Within r2SCAN meta-GGA, GaN4Zr6 (space group Cmcm) is found to have a γ (most stable face and termination, N-rich limit) of 1.59 J/m^2 and a WF of the most easily formed facet in its most stable termination at the nitrogen-rich chemical potential limit of 3.21 eV.
Hf3N2 (space group C2/m) was studied in r2SCAN meta-GGA, where its γ (most stable face and termination, N-rich limit) equals 1.68 J/m^2 and its WF of the most easily formed facet in its most stable termination at the nitrogen-rich chemical potential limit equals 2.51 eV.
Within r2SCAN meta-GGA, Hf7N8 (space group P-1) is found to have a γ (most stable face and termination, N-rich limit) of 1.57 J/m^2 and a WF of the most easily formed facet in its most stable termination at the nitrogen-rich chemical potential limit of 2.19 eV.
N2Ti3Zn (space group P63/mmc) was studied in r2SCAN meta-GGA, where its γ (most stable face and termination, N-rich limit) equals 1.71 J/m^2 and its WF of the most easily formed facet in its most stable termination at the nitrogen-rich chemical potential limit equals 3.34 eV.